Crystal  Space group  System  Method  Remark  Highest optical phonon frequency at Γ [cm-1]
TeO$_3$  R$\bar{3}$c, no. 167  -1.5% equibiaxial strain in (0001)  PBEsol  without LO-TO splitting  800
SrAl$_2$TiO$_6$  R32, no. 155  -  rigid-ion Morse (force field)  without LO-TO splitting  868
MoSSe  -  2D sheet, under an in-plane biaxial strain of +3%  vdW-DF-cx  without LO-TO splitting  421
Ba$_2$ZrPbO$_6$  Fm$\bar{3}$m, no. 225  -  MACE-MPA-0 (machine-learned potential)  without LO-TO splitting  712